Computed values

[PET-MAD-S 1.6 (machine-learned potential)] ordered Sc0.6In0.4N (No. 139): lowest ω_opt(Γ) (< 0 if imaginary) = 99.71 cm-1
[optB86b-vdW] BaFeCoAs2 (I-4m2), (100) surface, 7.8 Å film (remark: doubtful): calculated bandgap = 0.00 eV